Simulation summary

When tetragonal CsHI2 (I4/mcm) (uniaxial [100] strain of -1%) is calculated with LDA, the mean electron mass is 0.70 electron masses.
We ran PBEsol on InGa2Sc3N6 (Amm2) (-2% biaxial strain in the (001) plane) and found that its mean electron mass is 0.11 electron masses.
When 36H-SiC (uniaxial [0001] strain of +1.5%) is calculated with GFN1-xTB (tight binding), the mean electron mass is 0.75 electron masses. When unstrained SiC (phase not stated) is measured, the electron mass is 0.6 m_e.
We ran rVV10 on C4Br4S3 (P-1) (at 3 GPa) and found that its mean electron mass is 1.29 electron masses.
When trigonal ScBN2 (P3m1) is calculated with MGGAC (remark: doubtful), the mean electron mass is 0.99 electron masses.
When Zn2SnSiO6 (R3) is calculated with r2SCAN, the mean electron mass is 0.27 electron masses.
We ran rev-vdW-DF2 on monoclinic SrGe2Br6 (C2/m) and found that its mean electron mass is 0.61 electron masses.
We ran HSE06 on monoclinic Cu2CdSiS2Se2 (C2) (sheared by +2.25% between the [100] and [010] axes) and found that its mean electron mass is 0.18 electron masses.
We ran optB88-vdW on Sr6N2BiP (Fm-3m) (remark: doubtful: the gap is so narrow that the bands may be inverted) and found that its mean electron mass is 0.19 electron masses.
We ran rVV10 on orthorhombic CH3Br (Cmc21) and found that its mean electron mass is 0.78 electron masses.
When monoclinic K4CuAgSbBi (Cm) (uniaxially strained by +1.5% along [001], zero transverse strain) is calculated with EV93, the mean electron mass is 0.32 electron masses.
When monoclinic Mg4CdSnS6 (P2/m) is calculated with HSE06, the mean electron mass is 0.31 electron masses.
We ran GFN1-xTB (tight binding) on trigonal MoW3S7Te (P3m1) (remark: doubtful: it relaxed to a cell whose proportions differ from the given one's by over 8%) and found that its mean electron mass is 0.89 electron masses.
When AgAlSiTe4 (I-4) (+2.4% uniaxial strain along [001], other dimensions held) is calculated with r2SCAN, the mean electron mass is 0.54 electron masses.
When dimorphite (As4S3) is calculated with mBEEF, the mean electron mass is 1.28 electron masses.
We ran HSE06 on orthorhombic ScY2GaN4 (Cmmm) (in the unit cell of ScIn2GaN4) and found that its mean electron mass is 0.28 electron masses.
When monoclinic CCl3F3Ge (C2/m) is calculated with LDA (remark: doubtful), the mean electron mass is 3.07 electron masses.
When monoclinic In3Ga2P2As3 (Cm) is calculated with r2SCAN, the mean electron mass is 0.05 electron masses.
When C4H10F4GeS2 (P21/c) is calculated with PBEsol (remark: doubtful), the mean electron mass is 3.58 electron masses.
We ran r2SCAN+rVV10 on hexagonal BaSn3O4 (P-62c) and found that its mean electron mass is 0.53 electron masses.
We ran r2SCAN on wurtzite CdSe (P63mc) and found that its mean electron mass is 0.10 electron masses. When it is measured, the electron mass is 0.13 m_e (at Γ).
When tetragonal Ca2CrO3I (P4/nmm) is calculated with HSE06+D3(BJ), the mean electron mass is 2.24 electron masses.
When GaBN2 (P-4m2) is calculated with vdW-DF2, the mean electron mass is 0.48 electron masses.
We ran mBEEF on rhombohedral InTlF6 (R-3) and found that its mean electron mass is 0.56 electron masses.